Q: What does SG4 give for ordered Sb3Te0.5Se1.5 [Pm]?
A: The DOS within ~0.4 eV of E_F is 0.468 states/eV per atom and the ΔH_mix relative to Sb3Te2 (R-3m) and Sb3Se2 (R-3m) is 4.030 meV per atom.

Task: estimate the GGA-PBEsol result for a S atom occupying an O lattice site (S(O)) (site 1 of 4) in Nb2TiVO8 [Imm2] (site fraction 1/24).
Answer: DOS within ~0.4 eV of E_F 0.433 states/eV per atom, near-E_F spin polarization 41.26 %, total spin moment m_s of the cell 8.539 Bohr magnetons and highest spin moment of any atom 1.569 Bohr magnetons

Q: What does r²SCAN+SOC give for a neutral missing Y atom (V(Y)) in Y4Sn3 [I-43d] (calculated in a cell of 28 atoms)?
A: The DOS within ~0.4 eV of E_F is 0.466 states/eV per atom.

Q: What does mBEEF give for LaPdAl2Ge [C2]?
A: The DOS within ~0.4 eV of E_F is 0.246 states/eV per atom.

Q: What does GGA-PBEsol give for a S atom occupying a Se lattice site (S(Se)) in Zr5Sb3Se [P6_3/mcm] (site fraction 1/4)?
A: The DOS within ~0.4 eV of E_F is 0.568 states/eV per atom.

Q: What does r²SCAN give for Sr6PtBi2 [P-62m]?
A: The DOS within ~0.4 eV of E_F is 0.557 states/eV per atom.

Q: What does MS-B86bl give for RuCo4Si5 [Cmmm]?
A: The DOS within ~0.4 eV of E_F is 0.358 states/eV per atom, the near-E_F spin polarization is -7.67 % and the highest spin moment of any atom is 0.908 Bohr magnetons.

Task: estimate the HSE12s result for NbSe2 [P6_3/mmc] (remark: doubtful: the cell's symmetry or starting geometry may have kept it from a lower structure).
Answer: DOS within ~0.4 eV of E_F 0.542 states/eV per atom

Q: What does HSE06 give for FeNi4Zn3 [P4/mmm] (remark: doubtful: it relaxed to a cell whose proportions differ from the given one's by over 8%)?
A: The DOS within ~0.4 eV of E_F is 0.244 states/eV per atom, the near-E_F spin polarization is -6.29 % and the highest spin moment of any atom is 3.490 Bohr magnetons.

Q: What does LAK give for HfTiRu [Cmcm]?
A: The DOS within ~0.4 eV of E_F is 0.920 states/eV per atom.

Q: What does GGA-PBEsol give for a Co atom occupying a Ni lattice site (Co(Ni)) (4-fold site) in CaLa2Ni4Ga2 [C2/m] (site fraction 1/12)?
A: The DOS within ~0.4 eV of E_F is 0.696 states/eV per atom.

Q: What does r²SCAN give for a Mg atom occupying a Sc lattice site (Mg(Sc)) (next to 6 Ga, 2 Mn and 6 Sc) in Sc6MnGa5 [Immm] (site fraction 1/12)?
A: The DOS within ~0.4 eV of E_F is 0.383 states/eV per atom.

Task: estimate the HSE06 result for a Fe atom occupying a Ni lattice site (Fe(Ni)) (next to 1 Co, 1 Ge, 7 Ni and 4 Si) in CoNi7Si2Ge2 [Pm] (site fraction 1/14).
Answer: DOS within ~0.4 eV of E_F 0.304 states/eV per atom

Q: What does HSE06 give for Ta9VMo6 [Cm] (close pair)?
A: The DOS within ~0.4 eV of E_F is 0.751 states/eV per atom.

Task: estimate the GFN1-xTB (tight binding) result for NbWS4 [R3m].
Answer: DOS within ~0.4 eV of E_F 0.504 states/eV per atom

Task: estimate the GGA-PBEsol result for a vanadium atom occupying a Ti lattice site (14-fold site) in Ti3NbMn4 [Pmmm] (site fraction 1/12).
Answer: DOS within ~0.4 eV of E_F 0.950 states/eV per atom